Simulation summary

Crystal	Case	Theory	Remark	q(E_F = E_VBM), a-InGaZn4O7 [e]	Charge state of lowest formation energy at the conduction band minimum of amorphous InGaZn4O7 [e]
C on O's site near the interface of amorphous Al2O3 on amorphous InGaZn4O7	0.3 Å into the amorphous Al2O3 from interface 1	HISS	one site in one model; shallow levels aren't counted; includes a wider rearrangement of the stack; its depth differs with its charge	6	-2